Computed values

1. clean (2×1)-reconstructed Si0.5Ge0.5(001) under −2.0% epitaxial strain, matched to Si, reaction PH3(g) → PH2* + H* (dissociative adsorption) at the two atoms of one dimer (bare Ge and bare Ge), surface cell area 2.36 nm²: r2SCAN+rVV10 (remark: one random arrangement of the alloy) bond distance of the new P-Ge bond in the product state 2.33 Å, bond distance of the new H-Ge bond in the product state 1.53 Å
2. otherwise H-covered Ge(110), reaction PH2C(CH3)3(g) → PH2* + C(CH3)3* (dissociative adsorption) at two bonded surface atoms (bare Ge and bare Ge), 1.36 nm² cell: r2SCAN+rVV10 bond distance of the new P-Ge bond in the product state 2.36 Å, bond distance of the new C-Ge bond in the product state 2.04 Å